First-principles data

gaseous Pt(CH3)3Br
functional: ωB97X-D3(BJ)
dipole moment: 4.52 D

Ir_i in amorphous La2Si2O7, in the 0 charge state, mean over the most stable site of each cell
functional: DFT (r2SCAN)
remark: a learned potential made the glass
Bader charge of Ir: -0.03 e
net spin moment: 1 μB

Si(111), with one F on each top Si atom, etch step (*Si)SiF3 + Cl(g) → *Si• + SiClF3(g) (Cl• breaking the last Si-Si back bond; once the site has reacted with 2 F2), 1.15 nm² cell
functional: transition-state theory on HSE06-D3(BJ)//r²SCAN+rVV10 with a ωB97M-V cluster correction
remark: r2SCAN+rVV10 missed its lab check on barriers; an adsorbed atom starts beneath the surface; its electronic state is in doubt; semilocal DFT tends to lower or remove radicals' barriers
log10 of the rate constant of crossing the barrier in s⁻¹ (from the adsorbed state, 25 °C): 5.8

N2O* → N2* + O*, Ir(111), 2.5 Me-amd nm⁻² precoverage, 1.61 nm² cell, Me-amd: N,N'-dimethylacetamidinate
functional: harmonic transition-state theory on optB88-vdW//rev-vdW-DF2
remark: the same calculation in rev-vdW-DF2 missed its lab check on clean surfaces' barriers
log10 of the forward rate constant in s⁻¹ (200 °C): 13.0
log10 of the forward rate constant in s⁻¹ (300 °C): 13.0
log10 of the forward rate constant in s⁻¹ (400 °C): 13.1
log10 of the backward rate constant in s⁻¹ (300 °C, per site at unit coverages): -3.7
log10 of the reaction probability per collision from the gas (300 °C, if the layer doesn't block it): 0.0

Rh(acac)(CO)2* → Rh(CH3C(O)CHC(CH2)O)(CO)2* + H* on Rh(211) with an B precoverage of 11.2 per nm², 1.78 nm² cell, acac: acetylacetonate
functional: harmonic transition-state theory on optB88-vdW//rev-vdW-DF2
remark: the same calculation in rev-vdW-DF2 missed its lab check on clean surfaces' barriers; the surface itself rearranges; may be too fast, as any rise to the separated fragments isn't counted
log10 of the forward rate constant in s⁻¹ (200 °C): 6.7
log10 of the forward rate constant in s⁻¹ (300 °C): 7.7
log10 of the forward rate constant in s⁻¹ (400 °C): 8.4

amorphous InGaO_x (In/Ga = 2/1), In atom (bonded to 5 O at 2.05 to 2.27 Å), pristine structure from quench run 8
functional: LAK on r²SCAN geometries
remark: such values missed their lab check, which had only other elements; a learned potential made the glass
quadrupole coupling C_Q of ¹¹⁵In: -185 MHz

isolated Co atom adsorbed at the B-type ledge of Zr(0001) (triangular microfacet geometry)
functional: transition-state theory on PBEsol
remark: the same calculation in r2SCAN+rVV10 missed its lab check on barriers; functionals disagree on its spin
rate per path of descending the step by a hop (25 °C): 2.9e-10 s⁻¹
rate per path of descending the step by a hop (100 °C): 7.7e-06 s⁻¹
rate per path of descending the step by a hop (250 °C): 0.85 s⁻¹
rate per path of descending the step by a hop (400 °C): 530 s⁻¹

α-aluminum(III) oxide (R-3c, no. 167), Hf-on-Al substitution adjacent to a Zr-on-Al substitution (HfAl–ZrAl), charge -2, atom: O with 2 Al at 1.73 to 1.78 Å, 1 Hf at 2.11 Å and 1 Zr at 2.13 Å, 2.1 Å from the defect
functional: PBEsol ΔSCF on r²SCAN geometries
remark: such values missed their lab check
core-level O 1s binding-energy shift (relative to the perfect crystal): -1.74 eV

vapor-phase ligand metathesis of TiHBr3 with AlH3 giving TiH2Br2 and AlH2Br
functional: PBE0-D3(BJ)//ωB97X-D3(BJ)
remark: not checked against measurements
reaction enthalpy at 298 K: 38.3 kJ/mol

the reaction Al(CH2CHCH2)(N(CH3)2)2* → Al(CH2CHCH2)(N(CH3)2)* + N(CH3)2* on Al-terminated Ni2Al3(10-11)
functional: harmonic transition-state theory on optB88-vdW//rev-vdW-DF2
remark: the same calculation in rev-vdW-DF2 missed its lab check on barriers
log10 of the forward rate constant in s⁻¹ (200 °C): 6.1
log10 of the forward rate constant in s⁻¹ (300 °C): 7.3
log10 of the forward rate constant in s⁻¹ (400 °C): 8.2
log10 of the backward rate constant in s⁻¹ (300 °C, per site at unit coverages): 1.3
log10 of the reaction probability per collision from the gas (300 °C): 0.0

rutile germanium(IV) oxide (P4_2/mnm, no. 136), Al-on-Ge substitution adjacent to a Ga-on-Ge substitution (AlGe–GaGe), charge -1, spin 1/2, about Cs symmetry, nucleus: Ge with 6 O at 1.86 to 1.93 Å, 3.32 Å from the atom with the most spin
functional: PBEsol on HSE06 geometries
quadrupole coupling eQVzz/h of ⁷³Ge: -20.7 MHz
net spin on the atom (in its Voronoi cell): -0.001 electrons

Si(001)–SiO2 interface model 3, Si atom (bonded to 1 S at 2.15 Å and 3 Si at 2.30 to 2.36 Å; bonded to the added S; 0.9 Å into the Si from the interface) at a Si dangling bond (backed by three Si, a centre of the Pb family) with added SH (charge 0; 0.3 Å into the amorphous SiO2 from the interface) in a stack
functional: HSE06 ΔSCF
remark: atoms' shifts narrowly missed their lab check; one small model of the interface; the frozen core made Si's shifts 12% too large in test molecules
core-level Si 2p binding-energy shift (relative to the mean line inside the Si without the defect): 0.33 eV